DFT results

CaMnSbH in P4/nmm
functional: OFR2
remark: not the ground state
density of states N(E) averaged over approximately E<sub>F</sub> ± 0.4 eV: 0.463 states/eV per atom
spin polarisation of the electronic states near the Fermi level: -18.46 %
largest atomic spin magnetic moment: 2.394 μB